crystal, case, method, remark, "mean distance from Si to 4 As neighbours (for the defect's Si, 64-site cell, one k-point) [Å]"
GaAs, "defect pair of Si at the Ga position and a vacant Ga site (Si_{Ga}–Va_{Ga}), Cs geometry, charge q = 0", HSE06 at r²SCAN's lattice, the ground state's spin is unsure, 2.397